DFT results

Calculations on trigonal Co$_8$FeNi$_3$ (P-31m, #162) with PBEsol yield an elastic constant C$_{13}$ of 129.6 GPa, an elastic constant C$_{33}$ of 443.1 GPa, an elastic constant C$_{44}$ of 94.30 GPa, a maximum local spin moment of 2.421 μ_B, an isotropic Poisson ratio (VRH) of 0.295 and a v$_L$ (polycrystal) of 6.422 km/s.
Calculations on a (001) slab of tetragonal IrRh$_8$ (I4/mmm, #139) (7.6 Å film) with r2SCAN+D3(BJ)+SOC yield a DOS near E$_F$ (about ±0.2 eV) of 1.779 states/eV per atom.
With BEEF-vdW, we obtain for Zn2HgO3 (C2/m) a volume per atom of 12.9 Å³/atom.
With EAM (force field), we obtain for a (100) slab of monoclinic Co$_4$FeNi$_8$ (C2/m, #12) (3.9 Å film) a surface energy σ of 2.21 J m⁻².
With r2SCAN, we obtain for a (010) slab of orthorhombic PScZr$_2$ (Cmcm, #63) (10.4 Å film) a DOS near E$_F$ (about ±0.2 eV) of 1.032 states/eV per atom.
With HSE06, we obtain for a (010) slab of monoclinic Ca$_2$InZn$_3$ (Cm, #8) (9.1 Å film) (remark: doubtful: it includes the strain energy of another functional's geometry) a surface energy σ of 0.91 J m⁻².
With PBEsol, we obtain for a neutral Li interstitial in PbFCl-type EuOCl (P4/nmm) (24-atom cell) a DOS near E$_F$ (about ±0.4 eV) of 1.773 states/eV per atom, a spin polarization around the Fermi energy of 100 %, a total spin magnetic moment of the cell of 49 μ_B and a maximum local spin moment of 6.130 μ_B.
Calculations on triclinic AuI$_7$Pb$_2$ (P-1, #2) with HISS yield a calculated bandgap of 1.84 eV.
With HSE06, we obtain for Heusler ErAu₂In a calculated bandgap of 0.00 eV.
Calculations on monoclinic Ca$_2$MnO$_8$V$_2$ (C2/m, #12) with PBEsol yield a bulk modulus K of 138 GPa.
Calculations on a (110) slab of tetragonal Al$_4$AuSc$_5$ (P4/mmm, #123) (9.5 Å film) with HSE06 (remark: doubtful: it includes the strain energy of another functional's geometry) yield a surface energy σ of 1.33 J m⁻².
With r2SCAN, we obtain for a (010) slab of orthorhombic Au$_5$Cu (Cmmm, #65) (12.2 Å film) a WF of 4.92 eV.
With r2SCAN, we obtain for the (110) surface of Ca5Mg4Y (P4/mmm) (5.5 Å film) a ⟨d$_{NN}$⟩ of 3.316 Å, a distance between the top and bottom atomic planes of the slab of 4.533 Å and a shortest interatomic distance of 3.280 Å.
With PBEsol, we obtain for a (101) slab of tetragonal Rb$_4$SSe (P4/mmm, #123) (13.5 Å film) a surface energy σ of 0.16 J m⁻².
Calculations on Na$_\text{Ca}$ in cubic AuCa$_2$Pt (Fm-3m, #225) (1 in 16) with r2SCAN+SOC yield a DOS near E$_F$ (about ±0.4 eV) of 0.431 states/eV per atom.
With r2SCAN, we obtain for the (1 0 0) facet of tetragonal SFMO (I4/m) (11.0-Å-thick slab) (remark: doubtful) a ⟨d$_{NN}$⟩ of 1.999 Å, a distance between the top and bottom atomic planes of the slab of 11.00 Å and a shortest interatomic distance of 1.754 Å.
With MEAM (force field), we obtain for a (0001) slab of rhombohedral Fe$_4$Mn (R-3m, #166) (8.0 Å film) a surface energy σ of 2.44 J m⁻².
Calculations on orthorhombic Fe$_3$Pd$_{13}$ (Amm2, #38) with r2SCAN yield a DOS near E$_F$ (about ±0.4 eV) of 0.729 states/eV per atom, a spin polarization around the Fermi energy of -47.94 % and a maximum local spin moment of 3.580 μ_B.
With PBEsol, we obtain for a (001) slab of orthorhombic CuGeZr (Pnma, #62) (3.7 Å film) a calculated bandgap of 0.00 eV.
Calculations on Rb$_\text{Ba}$ in cubic BaPdSr$_3$ (Pm-3m, #221) (1 in 8) with HISS yield a DOS near E$_F$ (about ±0.4 eV) of 0.731 states/eV per atom.
Calculations on a (101) slab of tetragonal BiN$_2$U$_2$ (I4/mmm, #139) (7.4 Å film) with PBEsol yield a calculated bandgap of 0.00 eV.
With PBEsol, we obtain for N$_\text{O}$ (next to 2 Mn and 1 Pd) in a sheet of MnO$_4$Pd (1 in 24) (remark: not the ground state; doubtful) a valence band maximum below the vacuum level of 7.41 eV.
Calculations on a (110) slab of orthorhombic GeNi$_5$ (Cmme, #67) (4.0 Å film) with BEEF-vdW yield a WF of 5.09 eV.
Calculations on monoclinic Pb$_3$SSe$_3$Sn (Cm, #8) with HSE06 yield a heat of formation of -0.54 eV/atom.